r2SCAN run on WRu3Si2 [P4/mmm], (101) surface, 11.0 Å film finished: WF = 4.33 eV
r2SCAN run on Zr2TiN2 [C2/m], (010) surface, 4.6 Å film finished: WF = 3.13 eV
SOGGA run on La3Pt2NiSn3, (10-10) film, about 13 Å thick (on the ordered crystal's own axes) finished: WF = 2.84 eV
sX-LDA run on (100)-oriented Mg6RhAg surface [#139], slab thickness = 6.8 Å finished: WF = 3.87 eV
r2SCAN+D3(BJ) run on (110)-oriented Sc3Pd2Cu surface [#123], slab thickness = 9.2 Å finished: WF = 3.53 eV
PBEsol run on (100)-oriented Fe8Co2Si surface [#12], slab thickness = 6.9 Å finished: WF = 4.54 eV
PBEsol+D3(BJ) run on (100)-oriented Ba3Ge4 surface [#71], slab thickness = 10.6 Å finished: WF = 2.62 eV
PBEsol run on TiIrAu [C2/m], (100) surface, 13.1 Å film finished: WF = 4.87 eV